Relaxed structures from a DFT study of interstitial Au in Mg3CdTe4 (P-43m)

They can include metastable forms and reference structures, such as a clean host or a free molecule. Learned potentials proposed many of the starting structures, and made any amorphous part.

A periodic cell (AuCd6Mg18Te24, charge +3), relaxed in r2SCAN+rVV10 with forces of up to 0.10 eV/Å left:
49
Lattice="6.4584 -6.4584 6.4584 6.4584 -6.4584 -6.4584 6.4584 12.9167 0" pbc="T T T"
Te 8.282 -4.841 -4.847
Te 8.198 1.618 -4.826
Te 11.403 4.944 -4.795
Mg 9.693 -0.126 -3.263
Mg 6.507 -3.232 -3.212
Mg 12.883 3.183 -3.242
Mg 9.73 6.511 -3.209
Mg 13.059 -3.174 -2.952
Mg 9.525 -6.513 -2.909
Te 4.81 1.641 -1.906
Te 11.252 1.556 -1.681
Te 8.131 4.776 -1.71
Te 4.849 -4.767 -1.579
Te 8.101 -1.65 -1.602
Te 11.278 -4.814 -1.52
Te 14.661 -1.549 -1.496
Te 14.429 4.699 -1.498
Mg 3.219 3.203 -0.316
Cd 6.415 0.085 -0.244
Mg 9.646 3.164 -0.08
Cd 6.594 6.436 -0.106
Mg 3.18 -3.17 -0.019
Cd 12.91 0.056 0.026
Mg 16.17 3.177 0.042
Cd 12.968 -6.465 0.082
Mg 9.636 -3.206 0.094
Mg 16.259 -3.187 0.069
Cd 12.796 6.395 0.052
Te 11.343 -8.152 1.622
Te 7.986 -4.83 1.619
Te 11.25 -1.571 1.619
Te 4.869 4.512 1.611
Te 8.099 8.072 1.643
Te 4.738 -1.331 1.67
Te 14.556 1.626 1.679
Te 7.918 1.662 1.658
Te 11.186 4.708 1.662
Au 4.72 1.667 1.838
Mg 9.637 -6.523 3.067
Mg 12.968 -3.181 3.068
Mg 6.449 -3.118 3.176
Mg 9.659 0.022 3.215
Mg 12.886 3.169 3.243
Mg 9.725 6.463 3.233
Te 8.108 -8.107 4.743
Te 4.859 -4.757 4.783
Te 8.047 -1.566 4.784
Te 11.263 1.578 4.881
Cd 6.494 -6.473 6.302

A periodic cell (AuCd6Mg18Te24, charge +1), relaxed in r2SCAN+rVV10 with forces of up to 0.11 eV/Å left:
49
Lattice="6.4584 -6.4584 6.4584 6.4584 -6.4584 -6.4584 6.4584 12.9167 0" pbc="T T T"
Te 7.973 -4.879 -4.889
Te 11.322 4.774 -4.832
Au 10.185 -3.727 -3.771
Mg 9.738 6.436 -3.261
Mg 9.66 -6.507 -3.228
Mg 6.42 -3.228 -3.226
Mg 9.676 0.028 -3.238
Mg 12.938 3.175 -3.232
Te 1.725 -1.719 -1.702
Te 8.1 -1.645 -1.671
Te 8.179 4.733 -1.703
Te 11.317 -4.863 -1.551
Te 14.592 -1.655 -1.639
Te 4.838 1.623 -1.632
Te 11.301 1.602 -1.639
Te 14.565 4.773 -1.645
Te 11.299 8.059 -1.637
Cd 6.674 6.52 -0.196
Mg 3.224 3.226 -0.063
Mg 3.276 -3.269 0.018
Mg 16.172 -3.257 -0.013
Mg 9.673 -3.211 0.01
Cd 6.475 -0.01 0
Cd 12.949 -0.025 -0.023
Mg 9.735 3.188 0.017
Mg 16.159 3.189 -0.01
Cd 12.943 6.423 -0.026
Cd 13.06 -6.615 0.07
Te 11.261 -8.097 1.619
Te 8.094 -4.837 1.603
Te 14.541 -4.808 1.615
Te 4.825 -1.629 1.629
Te 11.292 -1.631 1.611
Te 8.09 1.639 1.629
Te 14.586 1.587 1.616
Te 11.324 4.795 1.62
Te 4.874 4.937 1.562
Te 8.134 8.052 1.644
Mg 9.701 -6.425 3.209
Mg 6.455 -3.253 3.18
Mg 12.881 -3.236 3.21
Mg 9.713 0.014 3.187
Mg 12.952 3.183 3.184
Mg 6.502 3.253 3.231
Mg 9.736 6.41 3.215
Te 8.124 -1.663 4.748
Te 4.848 -4.837 4.802
Te 11.307 1.615 4.805
Cd 12.853 6.247 6.259

A periodic cell (AuCd6Mg18Te24, charge -1), relaxed in r2SCAN+rVV10:
49
Lattice="6.4584 -6.4584 6.4584 6.4584 -6.4584 -6.4584 6.4584 12.9167 0" pbc="T T T"
Te 7.872 -5.046 -5.036
Te 11.228 4.728 -4.878
Te 8.165 1.547 -4.674
Mg 9.785 6.496 -3.278
Mg 9.642 -6.191 -3.167
Mg 6.737 -3.252 -3.185
Au 9.695 -3.231 -3.226
Mg 12.625 -3.208 -3.186
Mg 9.743 -0.266 -3.172
Mg 12.913 3.23 -3.223
Te 14.472 -1.68 -1.653
Te 8.172 4.826 -1.74
Te 8.098 -8.045 -1.648
Te 4.9 -4.779 -1.65
Te 11.275 1.589 -1.643
Te 4.745 1.728 -1.579
Te 11.483 -5.042 -1.369
Te 7.902 -1.425 -1.379
Mg 9.692 -3.233 -0.198
Cd 6.642 6.656 -0.238
Mg 9.719 -9.646 -0.02
Cd 6.464 -6.443 0.011
Mg 16.043 -3.32 -0.012
Mg 3.328 -3.136 -0.013
Cd 12.914 -0.016 0.012
Mg 9.654 3.191 -0.018
Cd 13.095 -6.676 0.218
Cd 6.287 0.207 0.215
Mg 3.235 3.228 0.282
Te 5.05 5.053 1.412
Te 8.126 -4.788 1.598
Te 11.25 -1.672 1.597
Te 14.586 1.627 1.589
Te 11.244 4.837 1.591
Te 8.143 8.195 1.579
Te 11.32 -8.206 1.765
Te 4.752 -1.549 1.784
Te 8.051 1.75 1.763
Mg 12.916 3.233 3.126
Mg 9.728 -6.414 3.213
Mg 6.483 -3.211 3.228
Mg 12.894 -3.248 3.226
Mg 9.647 -0.041 3.21
Mg 9.587 6.425 3.182
Te 11.245 1.689 4.718
Te 14.586 4.776 4.721
Te 11.204 8.091 4.723
Te 8.179 -1.731 4.879
Cd 12.736 6.268 6.229

A periodic cell (AuCd6Mg18Te24, net moment 1 μB), relaxed in r2SCAN+rVV10 with forces of up to 0.12 eV/Å left:
49
Lattice="6.4584 -6.4584 6.4584 6.4584 -6.4584 -6.4584 6.4584 12.9167 0" pbc="T T T"
Te 7.973 -4.948 -4.948
Te 11.247 4.768 -4.845
Te 8.131 1.594 -4.737
Mg 9.745 6.489 -3.254
Mg 9.65 -6.345 -3.193
Mg 6.587 -3.246 -3.206
Au 9.693 -3.233 -3.24
Mg 12.783 -3.209 -3.2
Mg 9.728 -0.112 -3.195
Mg 12.912 3.229 -3.222
Te 8.149 4.817 -1.696
Te 8.091 -8.074 -1.639
Te 4.865 -4.794 -1.639
Te 14.511 -1.66 -1.637
Te 11.28 1.613 -1.633
Te 4.784 1.69 -1.611
Te 11.383 -4.939 -1.495
Te 7.997 -1.522 -1.503
Cd 6.598 6.603 -0.171
Mg 9.69 -3.228 -0.074
Mg 9.696 -9.668 -0.009
Mg 16.089 -3.276 -0.004
Mg 3.28 -3.185 -0.005
Cd 12.924 -0.001 0.012
Mg 9.675 3.209 -0.007
Cd 12.913 6.46 0.007
Cd 13.041 -6.607 0.147
Mg 3.235 3.23 0.132
Cd 6.34 0.14 0.151
Te 4.951 4.953 1.512
Te 8.11 -4.809 1.61
Te 11.271 -1.651 1.613
Te 14.574 1.635 1.619
Te 11.257 4.83 1.613
Te 8.123 8.15 1.617
Te 11.292 -8.155 1.709
Te 4.78 -1.597 1.72
Te 8.078 1.701 1.714
Mg 9.704 -6.427 3.221
Mg 6.475 -3.23 3.223
Mg 12.905 -3.227 3.227
Mg 9.674 -0.027 3.217
Mg 12.914 3.233 3.168
Mg 9.631 6.432 3.205
Te 8.143 -1.693 4.843
Te 11.252 1.671 4.762
Te 14.581 4.788 4.76
Te 11.23 8.104 4.761
Cd 12.781 6.316 6.289

A periodic cell (AuCd6Mg18Te24, charge +2, net moment 1 μB), relaxed in r2SCAN+rVV10 with forces of up to 0.10 eV/Å left:
49
Lattice="6.4584 -6.4584 6.4584 6.4584 -6.4584 -6.4584 6.4584 12.9167 0" pbc="T T T"
Te 7.968 -4.876 -4.873
Te 8.091 1.651 -4.844
Te 11.336 4.799 -4.83
Au 10.211 -3.767 -3.762
Mg 9.678 -6.545 -3.256
Mg 9.728 6.443 -3.26
Mg 6.394 -3.212 -3.211
Mg 9.671 0.053 -3.222
Mg 12.94 3.189 -3.233
Te 1.722 -1.717 -1.7
Te 8.095 -1.636 -1.67
Te 8.17 4.734 -1.701
Te 14.584 -1.656 -1.627
Te 4.843 1.608 -1.638
Te 11.311 1.614 -1.636
Te 14.565 4.793 -1.636
Te 11.294 8.055 -1.632
Te 11.319 -4.856 -1.521
Cd 6.686 6.542 -0.228
Mg 3.248 3.218 -0.087
Mg 9.649 -3.187 0.028
Mg 16.179 -3.248 -0.003
Cd 6.471 -0.011 -0.007
Cd 12.943 -0.019 -0.025
Mg 9.73 3.19 0.01
Mg 16.156 3.192 -0.01
Cd 12.93 6.424 -0.02
Mg 9.724 9.641 0.014
Cd 13.097 -6.637 0.09
Te 11.263 -8.093 1.605
Te 8.088 -4.845 1.614
Te 4.84 -1.643 1.613
Te 11.298 -1.623 1.62
Te 8.099 1.618 1.617
Te 14.577 1.592 1.613
Te 11.317 4.796 1.621
Te 4.871 4.933 1.579
Te 8.116 8.044 1.647
Mg 9.702 -6.436 3.2
Mg 6.455 -3.256 3.187
Mg 12.888 -3.244 3.203
Mg 9.71 0.008 3.196
Mg 6.545 3.25 3.195
Mg 12.938 3.183 3.186
Mg 9.728 6.412 3.214
Te 4.835 -4.833 4.801
Te 8.127 -1.672 4.752
Te 11.297 1.619 4.813
Cd 12.835 6.244 6.219

A periodic cell (AuCd6Mg18Te24, charge +1), relaxed in r2SCAN+rVV10 with forces of up to 0.13 eV/Å left:
49
Lattice="6.4584 -6.4584 6.4584 6.4584 -6.4584 -6.4584 6.4584 12.9167 0" pbc="T T T"
Te 7.986 -4.857 -4.864
Te 8.087 1.648 -4.83
Te 11.306 4.826 -4.82
Au 10.279 -3.818 -3.82
Mg 9.647 -6.534 -3.194
Mg 6.427 -3.212 -3.204
Mg 12.995 -3.194 -3.187
Mg 9.668 0.023 -3.213
Mg 12.904 3.209 -3.222
Mg 9.709 6.476 -3.248
Te 1.698 -1.693 -1.694
Te 8.158 4.759 -1.696
Te 11.283 -11.266 -1.631
Te 8.083 -1.624 -1.636
Te 14.585 -1.617 -1.599
Te 4.832 1.629 -1.633
Te 11.278 1.625 -1.626
Te 14.525 4.787 -1.61
Te 11.28 8.088 -1.624
Te 11.308 -4.859 -1.522
Cd 6.641 6.52 -0.175
Mg 3.219 3.243 -0.077
Mg 9.655 -3.201 0.02
Mg 16.166 -3.229 0.019
Cd 6.451 0.014 0.028
Cd 12.916 0.004 0.005
Mg 9.714 3.218 0.022
Mg 16.135 3.214 0.018
Cd 12.904 6.45 0.003
Mg 9.7 9.667 0.024
Cd 13.064 -6.608 0.07
Te 11.27 -8.09 1.63
Te 8.082 -4.829 1.622
Te 4.808 -1.626 1.641
Te 11.281 -1.63 1.626
Te 14.548 1.625 1.64
Te 8.089 1.653 1.645
Te 11.278 4.83 1.645
Te 4.864 4.931 1.587
Te 8.093 8.081 1.651
Mg 9.695 -6.426 3.21
Mg 6.436 -3.251 3.192
Mg 12.885 -3.235 3.212
Mg 9.716 0.026 3.198
Mg 12.906 3.216 3.207
Mg 9.698 6.458 3.237
Te 8.115 -1.654 4.74
Te 11.283 1.633 4.83
Cd 12.859 6.297 6.28

A periodic cell (AuCd6Mg18Te24, net moment 1 μB), relaxed in r2SCAN+rVV10 with forces of up to 0.12 eV/Å left:
49
Lattice="6.4584 -6.4584 6.4584 6.4584 -6.4584 -6.4584 6.4584 12.9167 0" pbc="T T T"
Te 8.033 -4.86 -4.815
Te 8.095 1.618 -4.836
Te 11.292 4.839 -4.814
Te 11.247 -1.676 -4.722
Mg 12.94 3.178 -3.305
Mg 9.657 -6.478 -3.232
Mg 6.441 -3.222 -3.224
Mg 12.932 -3.242 -3.176
Mg 9.681 0.023 -3.194
Mg 6.525 3.22 -3.217
Mg 9.725 6.496 -3.233
Te 8.213 4.796 -1.658
Te 14.533 4.782 -1.664
Te 4.822 -4.789 -1.614
Te 11.258 -4.845 -1.643
Te 1.657 -1.628 -1.625
Te 8.089 -1.641 -1.636
Te 14.589 -1.626 -1.649
Te 4.855 1.558 -1.59
Te 11.287 1.668 -1.644
Cd 6.236 6.241 -0.226
Cd 12.956 0.036 -0.066
Cd 6.467 -6.466 -0.042
Cd 12.857 -6.448 0.04
Mg 9.69 -3.23 -0.015
Mg 16.137 -3.189 0.036
Mg 9.73 3.226 0.041
Mg 16.134 3.22 -0.015
Mg 9.615 9.63 0.04
Cd 6.475 -0.086 0.071
Mg 3.199 3.19 0.084
Te 7.947 7.958 1.499
Te 11.247 -8.108 1.647
Te 8.097 -4.825 1.613
Te 11.317 -1.61 1.568
Te 8.074 1.642 1.632
Te 14.555 1.638 1.636
Te 11.303 4.854 1.635
Te 4.777 -1.682 1.655
Mg 9.633 6.492 3.145
Mg 9.675 -6.445 3.227
Mg 6.447 -3.262 3.219
Mg 9.691 0.065 3.227
Mg 12.95 3.272 3.214
Au 10.957 -1.956 4.535
Te 8.027 -1.628 4.844
Te 11.255 1.753 4.795
Te 11.24 8.08 4.787
Cd 12.877 6.445 6.408

A periodic cell (AuCd6Mg18Te24, charge -1), relaxed in r2SCAN+rVV10:
49
Lattice="6.4584 -6.4584 6.4584 6.4584 -6.4584 -6.4584 6.4584 12.9167 0" pbc="T T T"
Te 7.887 -4.881 -4.845
Te 11.268 -1.45 -4.822
Te 8.116 1.623 -4.811
Te 11.211 4.751 -4.826
Mg 9.818 -6.34 -3.364
Mg 6.412 -3.275 -3.193
Mg 9.695 0.056 -3.173
Mg 12.941 3.256 -3.23
Mg 9.652 6.42 -3.246
Te 4.836 1.586 -1.785
Te 8.167 -8.039 -1.722
Te 8.138 -1.699 -1.656
Te 14.475 -1.712 -1.707
Te 17.672 1.576 -1.652
Te 11.323 1.678 -1.614
Te 8.069 4.807 -1.621
Te 11.237 8.029 -1.633
Te 8.083 11.263 -1.627
Te 11.302 -4.883 -1.417
Cd 6.497 -6.488 -0.059
Mg 16.09 -3.254 -0.048
Cd 6.51 -0.064 -0.026
Cd 19.264 -0.073 -0.021
Cd 12.931 -0.031 -0.039
Mg 9.719 3.248 0.013
Mg 16.113 3.221 -0.048
Cd 6.462 6.517 -0.022
Mg 9.688 9.65 -0.004
Cd 12.951 -6.552 0.098
Mg 9.691 -3.252 0.088
Mg 3.299 3.122 0.123
Au 4.899 1.593 1.536
Te 11.245 -8.184 1.647
Te 8.051 -4.862 1.647
Te 4.885 -1.815 1.632
Te 11.295 -1.602 1.643
Te 8.242 1.598 1.641
Te 14.545 1.616 1.607
Te 11.314 4.848 1.627
Te 8.093 8.1 1.64
Mg 6.307 3.109 3.145
Mg 9.668 -6.502 3.179
Mg 12.916 -3.237 3.182
Mg 12.927 3.227 3.204
Mg 9.634 6.407 3.21
Mg 6.483 -3.295 3.308
Mg 9.697 -0.048 3.292
Te 11.286 1.662 4.798
Te 8.141 -1.716 4.9

A periodic cell (AuCd6Mg18Te24, charge -1), relaxed in r2SCAN+rVV10 with forces of up to 0.10 eV/Å left:
49
Lattice="6.4584 -6.4584 6.4584 6.4584 -6.4584 -6.4584 6.4584 12.9167 0" pbc="T T T"
Te 11.253 -1.416 -4.852
Te 11.187 4.762 -4.86
Te 7.878 -4.87 -4.843
Te 8.106 1.642 -4.83
Mg 9.76 -6.352 -3.272
Mg 12.901 3.256 -3.262
Mg 9.651 6.433 -3.255
Mg 6.386 -3.266 -3.21
Mg 9.681 0.072 -3.19
Te 14.407 -1.761 -1.78
Te 4.844 1.609 -1.784
Te 8.108 -8.057 -1.707
Te 8.133 -1.703 -1.682
Te 17.647 1.576 -1.669
Te 11.31 1.681 -1.623
Te 8.072 4.818 -1.632
Te 11.22 8.053 -1.633
Te 11.273 -4.879 -1.396
Cd 6.469 -6.465 -0.051
Mg 16.057 -3.235 -0.095
Cd 12.943 -0.049 -0.088
Mg 16.099 3.219 -0.054
Mg 3.228 -3.229 0.002
Cd 19.257 -0.055 -0.031
Cd 6.557 -0.046 -0.042
Mg 9.716 3.257 0.007
Cd 6.475 6.54 -0.038
Cd 12.958 -6.555 0.086
Mg 9.676 -3.227 0.094
Mg 3.292 3.17 0.117
Au 4.744 1.449 1.457
Te 11.228 -8.168 1.632
Te 8.041 -4.848 1.645
Te 4.88 -1.776 1.646
Te 11.291 -1.579 1.632
Te 8.236 1.607 1.627
Te 14.534 1.607 1.588
Te 11.299 4.858 1.626
Te 8.093 8.121 1.634
Mg 6.174 3.016 3.025
Mg 9.669 -6.479 3.181
Mg 12.913 -3.215 3.167
Mg 12.931 3.237 3.183
Mg 9.596 6.391 3.212
Mg 6.459 -3.292 3.298
Mg 9.7 -0.026 3.28
Te 11.29 1.681 4.787
Te 14.536 4.819 4.82
Te 8.13 -1.704 4.871

A periodic cell (AuCd6Mg18Te24, charge +2, net moment 1 μB), relaxed in r2SCAN+rVV10 with forces of up to 0.15 eV/Å left:
49
Lattice="6.4584 -6.4584 6.4584 6.4584 -6.4584 -6.4584 6.4584 12.9167 0" pbc="T T T"
Te 11.285 4.866 -4.887
Te 8.044 -4.803 -4.835
Te 11.23 -1.628 -4.809
Te 7.976 1.612 -4.727
Mg 9.729 -6.384 -3.299
Mg 6.451 -3.123 -3.317
Mg 12.888 -3.189 -3.226
Mg 9.657 -0.005 -3.213
Mg 12.853 3.123 -3.232
Mg 9.532 6.465 -3.224
Au 12.21 5.907 -2.546
Te 8.137 -8.07 -1.669
Te 17.692 1.678 -1.67
Te 11.254 -4.79 -1.638
Te 4.773 -4.661 -1.628
Te 8.032 -1.612 -1.637
Te 14.517 -1.616 -1.584
Te 11.211 1.645 -1.603
Te 4.74 1.65 -1.621
Te 8.026 4.828 -1.619
Cd 12.887 -6.426 -0.027
Mg 15.945 -3.349 0.017
Mg 9.661 -3.183 -0.037
Cd 12.838 -0.009 0.008
Cd 6.423 0.054 -0.027
Mg 9.608 3.234 0.01
Mg 3.182 3.27 0.002
Cd 6.368 6.444 -0.006
Cd 6.46 -6.434 0.144
Mg 16.136 3.128 0.082
Mg 9.472 9.779 0.144
Te 11.203 -8.052 1.581
Te 8.08 -4.761 1.642
Te 4.794 -1.623 1.59
Te 11.207 -1.612 1.643
Te 8.032 1.654 1.648
Te 11.224 4.832 1.628
Te 14.446 1.647 1.659
Te 8.032 8.021 1.664
Mg 9.659 -6.442 3.225
Mg 6.413 -3.165 3.226
Mg 9.636 0.042 3.237
Mg 12.807 -3.195 3.264
Mg 12.822 3.25 3.255
Mg 9.66 6.436 3.265
Te 8.054 -1.605 4.821
Te 14.508 4.829 4.788
Te 11.218 1.672 4.872
Cd 6.469 -6.377 6.364

A periodic cell (AuCd6Mg18Te24, charge +1), relaxed in r2SCAN+rVV10 with forces of up to 0.15 eV/Å left:
49
Lattice="6.4584 -6.4584 6.4584 6.4584 -6.4584 -6.4584 6.4584 12.9167 0" pbc="T T T"
Te 11.434 4.885 -4.914
Te 8.117 -4.808 -4.819
Au 9.292 3.697 -3.662
Mg 9.691 -6.481 -3.246
Mg 6.47 -3.227 -3.229
Mg 9.698 -0.065 -3.216
Mg 6.455 3.218 -3.228
Mg 12.966 3.236 -3.233
Mg 9.717 6.487 -3.23
Te 11.253 -4.783 -1.682
Te 1.665 -1.66 -1.66
Te 11.28 1.642 -1.673
Te 8.113 -8.092 -1.629
Te 4.842 -4.823 -1.64
Te 8.097 -1.652 -1.619
Te 14.559 -1.633 -1.631
Te 4.826 1.638 -1.646
Te 8.047 4.876 -1.513
Cd 12.769 -6.562 -0.18
Mg 9.685 -9.684 0.019
Cd 6.478 -6.455 -0.017
Mg 3.259 -3.23 -0.004
Mg 9.688 -3.231 0.023
Mg 16.16 -3.227 -0.033
Cd 6.461 0.008 -0.026
Cd 12.924 0.004 -0.014
Mg 3.256 3.233 -0.004
Mg 9.711 3.21 0.027
Cd 6.309 6.643 0.112
Te 11.294 -8.093 1.64
Te 14.525 -4.945 1.582
Te 8.095 -4.833 1.632
Te 4.832 -1.616 1.609
Te 11.316 -1.642 1.622
Te 8.107 1.61 1.619
Te 14.56 1.615 1.628
Te 4.856 4.805 1.632
Te 11.309 4.824 1.615
Te 8.137 8.092 1.639
Mg 9.7 -6.448 3.214
Mg 6.465 -3.209 3.182
Mg 9.692 -0.031 3.193
Mg 6.511 3.216 3.218
Mg 12.933 3.234 3.195
Mg 9.707 6.417 3.219
Te 4.793 -4.776 4.77
Te 8.117 -1.651 4.809
Te 11.257 1.655 4.766
Cd 6.626 -6.253 6.236

A periodic cell (AuCd6Mg18Te24, charge +1), relaxed in r2SCAN+rVV10 with forces of up to 0.11 eV/Å left:
49
Lattice="6.4584 -6.4584 6.4584 6.4584 -6.4584 -6.4584 6.4584 12.9167 0" pbc="T T T"
Te 8.15 -4.787 -4.814
Te 11.332 -1.633 -4.809
Te 8.113 1.627 -4.828
Te 11.309 4.712 -4.82
Mg 9.7 -0.016 -3.252
Mg 9.754 -6.428 -3.242
Mg 6.476 -3.212 -3.247
Mg 6.491 3.224 -3.244
Mg 13.055 3.187 -3.158
Mg 9.696 6.417 -3.168
Te 4.841 -4.813 -1.664
Te 11.293 1.643 -1.681
Te 8.123 -8.021 -1.645
Te 11.315 -4.796 -1.639
Te 1.733 -1.619 -1.627
Te 8.116 -1.638 -1.65
Te 14.607 -1.635 -1.645
Te 4.869 1.646 -1.633
Te 8.112 4.791 -1.622
Cd 12.863 -0.061 -0.082
Mg 9.705 -9.587 -0.04
Cd 6.462 -6.416 -0.006
Cd 12.923 -6.431 -0.009
Mg 16.148 -3.307 -0.05
Mg 3.301 -3.24 0.024
Mg 9.703 -3.223 -0.015
Cd 0.165 0.025 -0.013
Cd 6.498 -0.001 -0.019
Mg 3.303 3.242 0.003
Mg 9.712 3.198 -0.004
Cd 6.486 6.432 -0.002
Au 16.855 0.65 0.597
Te 11.306 -8.077 1.625
Te 8.12 -4.821 1.63
Te 11.304 -1.654 1.627
Te 4.871 -1.627 1.644
Te 8.125 1.622 1.629
Te 14.502 1.607 1.594
Te 11.333 4.803 1.6
Te 8.126 8.088 1.607
Mg 9.748 -6.416 3.215
Mg 6.645 -3.084 3.188
Mg 9.744 0.015 3.206
Mg 6.509 3.222 3.219
Mg 9.703 6.421 3.163
Mg 12.94 3.327 3.3
Te 4.865 -4.774 4.692
Te 11.358 1.624 4.795
Te 8.184 -1.573 4.873

A periodic cell (AuCd6Mg18Te24, net moment 1 μB), relaxed in r2SCAN+rVV10:
49
Lattice="6.4584 -6.4584 6.4584 6.4584 -6.4584 -6.4584 6.4584 12.9167 0" pbc="T T T"
Te 8.07 -4.757 -4.855
Te 11.227 -1.617 -4.853
Te 11.231 4.846 -4.824
Te 8.058 1.739 -4.738
Mg 9.659 -6.397 -3.256
Mg 12.887 3.252 -3.259
Mg 6.426 -3.188 -3.241
Mg 12.879 -3.189 -3.247
Mg 9.658 0.019 -3.239
Mg 9.616 6.47 -3.244
Mg 6.339 3.257 -3.141
Te 8.085 -8.077 -1.685
Te 14.553 -1.609 -1.674
Te 11.242 1.674 -1.656
Te 11.214 8.133 -1.682
Te 11.287 -11.229 -1.613
Te 11.21 -4.739 -1.645
Te 8.091 -1.632 -1.637
Te 8.044 4.85 -1.61
Te 4.953 1.517 -1.438
Cd 12.969 0.1 -0.084
Mg 3.177 3.282 -0.104
Cd 12.774 6.376 -0.133
Mg 9.684 -9.617 -0.001
Mg 3.209 -3.183 -0.007
Mg 9.64 -3.202 0.049
Mg 16.108 -3.215 -0.01
Cd 19.332 0.031 0.032
Mg 9.635 3.23 0.004
Cd 6.44 6.494 0.034
Cd 12.699 -6.232 0.216
Cd 6.59 -0.144 0.21
Te 7.962 -4.885 1.527
Te 11.318 -1.558 1.578
Te 14.537 1.701 1.622
Te 11.233 4.822 1.635
Te 8.09 8.127 1.634
Te 11.17 -8.02 1.734
Te 4.803 -1.679 1.72
Te 8.131 1.642 1.724
Mg 12.895 3.265 3.244
Mg 9.702 6.515 3.231
Mg 9.627 -6.294 3.314
Mg 6.551 -3.203 3.295
Mg 9.68 -0.068 3.305
Au 9.575 -3.247 3.481
Te 8.058 -8.034 4.842
Te 11.269 1.646 4.836
Te 7.888 -1.403 5.006

A periodic cell (AuCd6Mg18Te24, charge -1), relaxed in r2SCAN+rVV10:
49
Lattice="6.4584 -6.4584 6.4584 6.4584 -6.4584 -6.4584 6.4584 12.9167 0" pbc="T T T"
Te 11.501 5.069 -5.077
Te 8.139 -4.693 -4.941
Te 11.241 -1.533 -4.742
Mg 9.567 -6.475 -3.342
Mg 6.462 -3.19 -3.283
Mg 9.662 0.306 -3.256
Mg 6.738 3.171 -3.268
Au 9.699 3.164 -3.305
Mg 12.605 3.227 -3.24
Mg 9.774 6.27 -3.225
Te 11.184 -4.809 -1.803
Te 4.834 -4.824 -1.681
Te 8.119 -1.557 -1.718
Te 4.903 1.686 -1.701
Te 14.459 4.78 -1.722
Te 14.657 -1.736 -1.62
Te 7.968 4.995 -1.484
Te 11.499 1.395 -1.401
Cd 12.702 -6.657 -0.316
Mg 9.722 3.202 -0.22
Mg 9.721 -3.163 -0.078
Mg 16.031 3.152 -0.075
Mg 3.339 3.345 -0.068
Mg 9.648 9.676 -0.061
Cd 6.465 -6.464 -0.049
Cd 6.475 0.021 -0.048
Cd 6.342 6.634 0.114
Cd 13.118 -0.225 0.188
Mg 16.164 -3.245 0.253
Te 14.306 -5.072 1.326
Te 11.208 -8.177 1.522
Te 8.13 -4.814 1.528
Te 4.786 -1.6 1.539
Te 11.256 4.808 1.548
Te 8.126 1.678 1.556
Te 11.325 -1.746 1.724
Te 14.622 1.574 1.738
Te 8.046 8.204 1.694
Mg 9.779 -6.403 3.126
Mg 6.454 -3.217 3.065
Mg 9.736 0.056 3.168
Mg 12.896 3.238 3.184
Mg 6.487 3.259 3.189
Mg 9.64 6.425 3.16
Te 8.165 -8.06 4.681
Te 4.779 -4.755 4.659
Te 8.127 -1.68 4.659
Te 11.227 1.73 4.834
Cd 6.622 -6.236 6.18

A periodic cell (AuCd6Mg18Te24, charge -1), relaxed in r2SCAN+rVV10 with forces of up to 0.12 eV/Å left:
49
Lattice="6.4584 -6.4584 6.4584 6.4584 -6.4584 -6.4584 6.4584 12.9167 0" pbc="T T T"
Te 11.4 4.907 -4.947
Te 8.163 1.684 -4.815
Te 8.126 -4.836 -4.639
Mg 9.725 -0.024 -3.279
Mg 12.878 3.219 -3.309
Mg 9.736 6.411 -3.312
Mg 9.724 -6.529 -3.17
Mg 6.438 -3.209 -3.185
Mg 6.516 3.238 -3.219
Te 8.139 -1.621 -1.661
Te 11.294 1.613 -1.666
Te 14.552 4.709 -1.672
Te 8.16 4.83 -1.651
Te 11.234 8.074 -1.673
Te 8.154 11.077 -1.655
Te 11.319 -4.834 -1.65
Te 14.536 -1.7 -1.646
Te 5.001 1.605 -1.609
Te 17.595 1.619 -1.649
Mg 9.7 -3.254 -0.06
Cd 12.919 6.416 -0.145
Mg 16.212 -3.195 0.004
Cd 6.551 -0.035 0.04
Cd 12.909 -0.044 -0.029
Mg 3.164 3.131 -0.048
Mg 9.73 3.22 -0.013
Mg 16.132 3.212 0.049
Cd 6.466 6.416 -0.031
Cd 12.923 -6.394 0.069
Mg 9.714 9.613 0.057
Te 8.076 -4.869 1.459
Te 4.865 -1.666 1.643
Te 11.283 -1.674 1.633
Te 8.16 1.643 1.643
Te 14.53 1.575 1.623
Te 4.813 4.769 1.572
Te 11.317 4.822 1.61
Te 8.072 8.03 1.638
Te 11.272 -8.071 1.656
Mg 9.705 -0.014 3.24
Mg 6.453 3.201 3.182
Mg 12.909 3.175 3.207
Mg 9.657 6.395 3.219
Mg 9.658 -6.44 3.285
Mg 6.47 -3.291 3.256
Au 8.228 -4.686 4.63
Te 11.288 1.615 4.825
Te 8.056 -1.508 4.85
Cd 6.685 -6.309 6.266
